DFT results

DFT-r2SCAN run on Ga2ZnTi (P4/mmm) finished: average Bader charge of Ti = 1.19 e, average Bader charge of Zn = -0.27 e, average Bader charge of Ga = -0.46 e
DFT-r2SCAN run on AgSc5 (Cm) finished: average Bader charge of Ag = -2.19 e
DFT-r2SCAN run on Zn3Mg2Sc (P-3m1) finished: average Bader charge of Sc = 1.40 e, average Bader charge of Mg = 1.54 e, average Bader charge of Zn = -1.49 e
DFT-r2SCAN run on Ir4Tm5Ge10 (P4/mbm) finished: average Bader charge of Tm = 1.67 e, average Bader charge of Ir = -1.38 e, average Bader charge of Ge = -0.28 e
DFT-r2SCAN run on Cu12As4S13 (I-43m) finished: average Bader charge of Cu = 0.55 e, average Bader charge of As = 0.77 e, average Bader charge of S = -0.74 e
DFT-r2SCAN run on Ta3InC (Cmcm) finished: average Bader charge of Ta = 0.91 e, average Bader charge of In = -0.68 e, average Bader charge of C = -2.07 e
DFT-r2SCAN run on KSbO3 (Fd-3m) finished: average Bader charge of K = 0.85 e, average Bader charge of Sb = 3.11 e, average Bader charge of O = -1.32 e
r2SCAN+rVV10 run on SnPu3Rb3Se8 (R-3m) finished: average Bader charge of Rb = 0.80 e, average Bader charge of Pu = 1.76 e, average Bader charge of Sn = 1.27 e, average Bader charge of Se = -1.12 e
DFT-r2SCAN run on Zn2Ir4ZrMg (P4/mmm) finished: average Bader charge of Mg = 1.62 e, average Bader charge of Zr = 1.80 e, average Bader charge of Ir = -1.12 e, average Bader charge of Zn = 0.52 e
r2SCAN+rVV10 run on Rb5Te2I2 (Cmce) finished: average Bader charge of Rb = 0.79 e, average Bader charge of Te = -1.14 e, average Bader charge of I = -0.83 e
r2SCAN+rVV10 run on Pa3NaRb4Se8 (R-3m) finished: average Bader charge of Rb = 0.79 e, average Bader charge of Na = 0.86 e, average Bader charge of Pa = 2.04 e, average Bader charge of Se = -1.27 e
DFT-r2SCAN run on In3PdY4 (P4/mmm) finished: average Bader charge of Y = 1.47 e, average Bader charge of Pd = -1.79 e, average Bader charge of In = -1.37 e
DFT-r2SCAN run on NaCdPO4 (sodium cadmium phosphate) (Pnma) finished: average Bader charge of Na = 0.89 e, average Bader charge of Cd = 1.43 e, average Bader charge of P = 3.85 e, average Bader charge of O = -1.54 e
r2SCAN+U run on MnBe2F6 (C2/c) finished: average Bader charge of Be = 1.79 e, average Bader charge of Mn = 1.67 e, average Bader charge of F = -0.88 e
r2SCAN+U run on Np(PO4)F (Pnma) finished: average Bader charge of Np = 2.80 e, average Bader charge of P = 3.89 e, average Bader charge of O = -1.49 e, average Bader charge of F = -0.75 e
DFT-r2SCAN run on Hf2Ir5GaB2 (P4/mbm) finished: average Bader charge of Hf = 1.96 e, average Bader charge of Ir = -0.91 e, average Bader charge of Ga = 0.67 e, average Bader charge of B = -0.02 e